{"formula": "CdSbAs", "sg": "C2", "case": "(13-1) surface", "xc": "r²SCAN+rVV10", "surface formation energy [J m⁻²]": 0.6}
{"formula": "magnesium zinc sulfide Mg₂ZnS₃", "sg": "No. 36", "xc": "HSE", "computed energy band gap [eV]": 4.2}
{"formula": "hafnium zirconium nitride Hf₃ZrN₄", "sg": "No. 194", "xc": "the RPA on the bulk modulus (on r²SCAN's orbitals)", "bulk modulus K calculated within the RPA [GPa]": 277}
{"formula": "titanium aluminum carbide Ti₄AlC₃", "sg": "No. 194", "xc": "r²SCAN", "bulk elastic modulus [GPa]": 183}
{"formula": "YPS₄", "sg": "No. 142", "xc": "HSE", "computed energy band gap [eV]": 3.2}
{"formula": "Li₆CuGa₂ intermetallic", "sg": "No. 166", "case": "(112̄3) surface plane", "xc": "r²SCAN", "vacuum work function [eV]": 3.0}
{"formula": "lanthanum praseodymium manganese silicide LaPrMn₄Si₄", "sg": "No. 123", "xc": "r²SCAN", "remark": "4f moments left out", "net magnetic moment μ [μ_B/atom]": 0.0}
{"formula": "osmium silicide OsSi₂", "sg": "No. 64", "xc": "HSE", "computed energy band gap [eV]": 1.4, "expt.": "band gap = 1.4 eV (approximate, from intrinsic conduction, high-temperature resistivity)"}